Calculated properties

Formula	Functional	Remark	Result
film of P63/mmc Ti2GaC(0001) on P63/mmc K3Bi(0001)	r²SCAN+rVV10	this method failed a lab check: work of separation	work of separation 1.01 J/m²
film of R-3c TeO3(01-12) on Pca21 ZrO2(100)	r²SCAN+rVV10	-	work of separation 2.86 J/m²; shortest interatomic distance across the interface 1.87 angstrom; interfacial dipole energy 1.14 eV
Fm-3m TiN(100) on Pnma SrZrO3(010)	r²SCAN+rVV10	-	shortest interatomic distance across the interface 2.11 angstrom; interfacial dipole energy 0.30 eV
film of I-42d ZnSnP2(110) on I-42d CuGaSe2(110)	r²SCAN+rVV10	-	work of separation 1.56 J/m²; shortest interatomic distance across the interface 2.21 angstrom; dipole at the interface -0.02 eV
1L Bi2Se3 in contact with Hf(0001)	r²SCAN+rVV10	the sheet didn't stay whole	Wad (unrelaxed) 5.315 J/m²; equilibrium interlayer distance deq 1.956 angstrom; WF of the contact 4.598 eV; vacuum-level shift ΔE_vac upon sheet adsorption 0.223 eV
film of P63/mmc Pt2Si3(0001) on Pm-3m NdZn(111)	r²SCAN+rVV10	-	work of separation 2.97 J/m²; shortest interatomic distance across the interface 2.40 angstrom; contact potential difference 0.69 eV
crystalline MoAlC2 on a-HfO2, with 7 O/nm² at the interface	r2SCAN meta-GGA	a learned potential made the glass; this method failed its lab check	effective workfunction Φ_eff 4.153 eV
crystalline TiN on a-ZrO2	r²SCAN with HSE06 band edges	a learned potential made the glass; doubtful	p-type Schottky barrier height 4.362 eV